Simulation summary

crystal, space group, case, functional, remark, result
cubic InTi3B, Pm-3m, -, HSE06, -, softest optical mode frequency at q = 0 (negative if unstable) 157.8 cm-1
orthorhombic ZnHgCdTe3, Pmm2, -, r2SCAN, -, formation energy per atom -0.43 eV/atom
trigonal Al4Ga2P3As3, P3m1, -, PET-MAD-S 1.6 (machine-learned potential), -, formation energy per atom -0.59 eV/atom
tetragonal SnCdK2S4, I-42m, P = 1.5 GPa, SevenNet-l3i5 (machine-learned potential), -, average volume per atom 25.2 Å³ per atom
monoclinic Pt3Ti2, C2/m, -, SevenNet-l3i5 (machine-learned potential), -, formation energy per atom -0.95 eV/atom
tetragonal AlNb, P4/nmm, -, HSE12s+SOC, -, calculated electronic band gap 0.00 eV
Mg3HgZn4Se8, P3m1, -, PBEsol, -, calculated electronic band gap 0.55 eV
monoclinic HfSe3, P21/m, uniaxial strain ε = -0.75% along [010], rVV10, -, average volume per atom 24.3 Å³ per atom
tetragonal MoTi3Si2, P4/mmm, -, r2SCAN, -, density of states N(E) averaged over approximately EF ± 0.2 eV 0.555 states/eV per atom; direction-averaged Drude plasma frequency 2.735 eV; ωp (basal plane) 2.538 eV; free-carrier plasma energy in the c direction 3.090 eV; direction-averaged ρλ 20.75 10⁻¹⁶ Ω m²; in-plane ρλ product 23.09 10⁻¹⁶ Ω m²
monoclinic CoK2F2Br2, C2/m, -, HSE06, -, softest optical mode frequency at q = 0 (negative if unstable) 64.48 cm-1
rhombohedral In2YRbF6, R3, -, PBEsol, doubtful, orientationally averaged effective hole mass (harmonic average) 2.866 mₑ
tetragonal HfY2Mg3, P4/mmm, -, PET-OMAD-S (machine-learned potential), -, formation energy per atom 0.03 eV/atom